Calculated properties

Calculations on Cu<sub>4</sub>Au<sub>3</sub>Al intermetallic in P4/mmm, No. 123 with r²SCAN yield a per-atom electron population of the occupied Cu(3d) states of 9.8, a copper 3d band centre (filled states only, Fermi level at zero) of -2.97 eV, a per-atom electron population of the occupied Au(5d) states of 9.7, a gold 5d band centre (filled states only, Fermi level at zero) of -4.88 eV, a per-atom electron population of the occupied Al(3p) states of 2.6 and an aluminum 3p band centre (filled states only, Fermi level at zero) of -4.48 eV.
Calculations on NbS4 in C2/c with HSE06 yield a theoretical VBM–CBM gap of 1.6 eV.